| compound | space group | method | result |
|---|---|---|---|
| ZnAg$_{2}$SiTe$_{4}$ | #82 | r2SCAN+rVV10 | effective mass of conduction electrons within the a–b plane 0.15 m_0; electron effective mass along the c axis 0.14 m_0 |
| PbCsCl$_{5}$ | #71 | r2SCAN+rVV10 | electron effective mass m$_{e}$* along the b direction 0.68 m_0; electron effective mass along the a axis 1.4 m_0; electron effective mass along the c axis 3.1 m_0 |
| Sr3CaSb2S | Immm | r2SCAN+rVV10 | electron effective mass m$_{e}$* along the b direction 0.19 m_0; electron effective mass along the a axis 0.34 m_0; electron effective mass along the c axis 0.94 m_0 |
| TaKOBr$_{4}$ | #5 | r2SCAN+rVV10 | m$_{e}$* (2° from [001]) 0.70 m_0; electron effective mass m$_{e}$* along the b direction 5.1 m_0; effective electron mass at 2° to the a* axis 36 m_0 |
| VHgTeO$_{6}$ | #15 | DFT (r2SCAN) | electron effective mass along the a axis 1.1 m_0; electron effective mass m$_{e}$* along the b direction 19 m_0; electron effective mass perpendicular to the ab plane 44 m_0 |
| RhCaIO$_{6}$ | #163 | DFT (r2SCAN) | effective mass of conduction electrons within the a–b plane 1.3 m_0; electron effective mass along the c axis 0.98 m_0 |
| vanadium(III) orthophosphate (VPO$_{4}$) | #62 | r2SCAN+U | electron effective mass along the c axis 25 m_0; electron effective mass along the a axis 34 m_0 |
| Ba$_{5}$As$_{2}$OSe | #36 | r2SCAN+rVV10 | electron effective mass along the a axis 0.24 m_0; electron effective mass along the c axis 0.27 m_0; electron effective mass m$_{e}$* along the b direction 1.6 m_0 |
| LaTaON2 | P21/c | DFT (r2SCAN) | electron effective mass at 5° from the normal to the ab plane 0.48 m_0; electron mass 5° off the a-axis 0.88 m_0; electron effective mass m$_{e}$* along the b direction 1.4 m_0 |
| Bi$_{6}$HfO$_{16}$P$_{2}$ | #5 | DFT (r2SCAN) | electron effective mass at 5° from the normal to the ab plane 0.40 m_0; electron effective mass m$_{e}$* along the b direction 0.42 m_0; electron mass 5° off the a-axis 3.0 m_0 |
| OsK$_{3}$Rb$_{2}$O$_{6}$ | #12 | DFT (r2SCAN) | electron mass 4° off the a-axis 3.0 m_0; electron effective mass at 4° from the normal to the ab plane 10 m_0; electron effective mass m$_{e}$* along the b direction 29 m_0 |
| NpAlBaO$_{6}$ | #149 | DFT (r2SCAN) | effective mass of conduction electrons within the a–b plane 28 m_0; electron effective mass along the c axis 17 m_0 |
| VIn$_{2}$ScO$_{6}$ | #146 | r2SCAN+U | effective mass of conduction electrons within the a–b plane 0.47 m_0; electron effective mass along the c axis 0.68 m_0 |
| ordered Cs$_{1.5}$K$_{0.5}$AuAs | #6 | r2SCAN+rVV10 | electron effective mass m$_{e}$* along the b direction 0.28 m_0; effective electron mass at 6° to the a* axis 0.46 m_0; m$_{e}$* (6° from [001]) 0.59 m_0 |
| VAc$_{2}$CaO$_{6}$ | #14 | r2SCAN+U | electron effective mass at 2° from the normal to the ab plane 2.1 m_0; electron effective mass m$_{e}$* along the b direction 4.2 m_0; electron mass 2° off the a-axis 4.3 m_0 |
| Sr$_{2}$Sb$_{2}$S$_{5}$ | #14 | r2SCAN+rVV10 | electron effective mass m$_{e}$* along the b direction 0.19 m_0; electron mass 5° off the a-axis 4.0 m_0; electron effective mass at 5° from the normal to the ab plane 15 m_0 |
| HfGaLiCl$_{6}$ | #163 | r2SCAN+rVV10 | effective mass of conduction electrons within the a–b plane 1.4 m_0; electron effective mass along the c axis 0.91 m_0 |
| ordered CuGe$_{0.75}$Si$_{0.25}$O$_{3}$ | #25 | r2SCAN+rVV10 | electron effective mass along the a axis 1.5 m_0; electron effective mass along the c axis 19 m_0 |
| Ni(O2)2F2 | Pca21 | r2SCAN+rVV10 | electron effective mass along the c axis 10 m_0 |
| Ba$_{4}$As$_{2}$S | #122 | r2SCAN+rVV10 | effective mass of conduction electrons within the a–b plane 0.70 m_0; electron effective mass along the c axis 0.54 m_0 |
| ordered Sr$_{1.5}$Ca$_{0.5}$Bi | #72 | r2SCAN+rVV10 | electron effective mass m$_{e}$* along the b direction 0.53 m_0; electron effective mass along the c axis 0.77 m_0; electron effective mass along the a axis 0.79 m_0 |
| ScMgCsSe$_{3}$ | #11 | r2SCAN+rVV10 | electron effective mass m$_{e}$* along the b direction 0.43 m_0; electron effective mass along the a axis 2.1 m_0; electron effective mass perpendicular to the ab plane 15 m_0 |
| PbLa2Br8 | C2/m | r2SCAN+rVV10 | m$_{e}$* (33° from [001]) 3.7 m_0; electron effective mass m$_{e}$* along the b direction 4.2 m_0; conduction-band effective mass at 13° from [101] 8.0 m_0 |
| C18H17ClO2S | P-1 | r2SCAN+rVV10 | conduction-band effective mass at 14° from [110] 16 m_0; conduction-band effective mass at 11° from [1$\bar{1}$0] 24 m_0 |